Simulation summary

According to r2SCAN-D4//ωB97X-D3(BJ), the product complex of the gas-phase reaction Al(CH3)3 + Si(OCH3)(OSiH3)3 → Al(CH3O)(CH3)2 + Si(CH3)(OSiH3)3 (singlet; second reactant: a molecular model of a methoxy group; surface modeled: silica) (remark: not checked against measurements) has an enthalpy at 298 K with respect to the infinitely separated reactants of -116.1 kJ/mol.
According to ωB97M-V//ωB97X-D3(BJ), the reactant complex of the gas-phase ligand exchange SiH(N(CH3)2)3 + Al(CH3)3 → Si(CH3)(N(CH3)2)3 + AlH(CH3)2 (singlet) (remark: not checked against measurements) has an enthalpy at 298 K with respect to the infinitely separated reactants of -83.7 kJ/mol.
At the PBE0-D3(BJ)//ωB97X-D3(BJ) level, the reactant complex of the gas-phase reaction HfCl4 + Si(OH)2(OSiH3)2 → Hf(OSi(OH)(OSiH3)2)Cl3 + HCl (singlet; second reactant: a molecular model of a geminal silanol; surface modeled: silica) (remark: not checked against measurements) shows an enthalpy at 298 K with respect to the infinitely separated reactants of -78.9 kJ/mol.
According to PBE0-D3(BJ)//ωB97X-D3(BJ), a gas-phase ligand-exchange intermediate (reactants RhCl3 + BH3, products RhHCl2 + BH2Cl) (singlet, with both the old and the new bonds) (remark: not checked against measurements; a ground state's spin is unsure) has an enthalpy at 298 K with respect to the infinitely separated reactants of -145.1 kJ/mol.
At the r2SCAN-D4//ωB97X-D3(BJ) level, the reactant complex of the gas-phase oxidative addition Rh(C2H4)Cp + HI → RhH(C2H4)CpI (singlet) (remark: not checked against measurements) shows an enthalpy at 298 K with respect to the infinitely separated reactants of -78.7 kJ/mol.
At the ωB97M-V//ωB97X-D3(BJ) level, an intermediate of the gas-phase ligand exchange ZrF4 + AlI3 → ZrF3I + AlFI2 (singlet, with both the old and the new bonds, off the path) (remark: not checked against measurements) shows an enthalpy at 298 K with respect to the infinitely separated reactants of -114.6 kJ/mol.
According to PW6B95-D3(BJ)//ωB97X-D3(BJ), the reactant complex of the gas-phase oxygen transfer Rh(acac)(CO) + N2O → RhO(acac)(CO) + N2 (singlet; acac: acetylacetonate) (remark: not checked against measurements) has an enthalpy at 298 K with respect to the infinitely separated reactants of -93.4 kJ/mol.
According to r2SCAN-D4//ωB97X-D3(BJ), the prereaction complex for the ligand exchange Ir(CH2CHCH2)(CO)3(g) + AlCl3(g) → IrCl(CO)3(g) + Al(CH2CHCH2)Cl2(g) (singlet) (remark: not checked against measurements) has an enthalpy at 298 K with respect to the infinitely separated reactants of -87.1 kJ/mol.
According to r2SCAN-D4//ωB97X-D3(BJ) (ωB97X-V for some structures), the product complex of the gas-phase reaction CoCp(CO)2 + SiH(NH2)3 → CoH(CO)2 + Si(NH2)3(cyclo[CHCHCHCHCH]) (singlet; second reactant: a molecular model of a hydride on nitride; surface modeled: silicon nitride) (remark: not checked against measurements) has an enthalpy at 298 K with respect to the infinitely separated reactants of 36.3 kJ/mol.
According to PW6B95-D3(BJ)//ωB97X-D3(BJ), the reactant complex of the gas-phase protolysis Al(CH3)2Cl + HCl → Al(CH3)Cl2 + CH4 (singlet) (remark: not checked against measurements) has an enthalpy at 298 K with respect to the infinitely separated reactants of -27.4 kJ/mol.
At the r2SCAN-D4//ωB97X-D3(BJ) level, the reactant complex of the gas-phase reaction Ru(dmbd)(CO)2 + Si(NH2)(OSiH3)3 → RuH(NHSi(OSiH3)3)(dmbd)(CO)2 (singlet; second reactant: a molecular model of an amino group on oxide; surface modeled: silicon oxynitride; dmbd: 2,3-dimethylbutadiene) (remark: not checked against measurements) shows an enthalpy at 298 K with respect to the infinitely separated reactants of -99.6 kJ/mol.
According to ωB97M-V//ωB97X-D3(BJ), the product complex of the gas-phase ligand exchange Pt(CH3)2(cod) + AlH3 → PtH(CH3)(cod) + AlH2(CH3) (singlet; cod: 1,5-cyclooctadiene) (remark: not checked against measurements) has an enthalpy at 298 K with respect to the infinitely separated reactants of -140.6 kJ/mol.